Calculated properties

r2SCAN molecular dynamics gives the recoil ejection of SiBr from the surface of H/Si(100)-(2×1) (1 H per dimer atom, then H → Br at 1.7 nm⁻²) (kick along the outward normal to the group SiBr as a whole, which has 3 Si-Si bonds to the surface and whose Si lies 2.08 Å below the highest atom, 1.18 nm² cell at 0 K, one trajectory after a recoil of 19.06 eV, the departing fragment being the kicked atoms with any ligands that hung on them, less any that have broken away) a magnetic moment within the departing fragment's atomic spheres at 9.02 fs of 0.00 μ_B, a magnetic moment within the departing fragment's atomic spheres at 18.4 fs of 0.00 μ_B, a magnetic moment within the departing fragment's atomic spheres at 28.02 fs of 0.00 μ_B, a magnetic moment within the departing fragment's atomic spheres at 37.97 fs of 0.27 μ_B, a magnetic moment within the departing fragment's atomic spheres at 50.03 fs of 0.02 μ_B and a magnetic moment within the departing fragment's atomic spheres at 60.82 fs of 0.00 μ_B.
HSE06 gives Sn on In's site next to Zn on Ga's site in InGaZnO4 (P2/m) (with its cations ordered, on the In site with 6 O neighbours at a mean 2.19 Å, net spin 1 μB at charge +1 and 0 μB at charge 0) (remark: such energies were too low in their lab check) an Eem^vert (e⁻ capture, initial q = +1) of 1.56 eV and a vertical optical ionization energy, hole to the valence band, initial charge state +1 of 1.46 eV.
rev-vdW-DF2//r2SCAN+rVV10 predicts that the ligand transfer O* + SOCl2 → O-SOCl* + Cl*, which hands Cl to a top La atom (originally bonded to 6 O) on La2O3(0001) (hexagonal, bare surface) (1.20 nm² supercell) (remark: not checked against measurements) has a ΔE_ads before reaction (negative if bound) of -0.80 eV and an energy of reaction, separated reactants to product of -2.02 eV.
r2SCAN predicts that GaN:Zn,Ti (8.33 and 8.33 cat%, respectively), layered hexagonal structure with the layers fixed flat (epitaxial constraint: wurtzite-phase (0001), biaxial strain -2%, single quasirandom configuration, Ga40Zn4Ti4N48) (remark: not checked against measurements) has an a of 3.139 angstrom and a c-axis length of 5.222 angstrom.